DFT results

HSE06 with spin-orbit coupling predicts that LiAuSe in P4/nmm has an E_g (HSE06+SOC) of 0.47 eV and an E_inv (HSE06, negative for inverted bands) of 0.47 eV.
HSE06, with r2SCAN's spin-orbit correction predicts that cadmium metasilicate in I4_1/a (wavelength: 248, thickness: 2000, diameter: 80, bias: 5, gap: HSE06, bands: semilocal) has a theoretical photodiode band gap of 4.28 eV.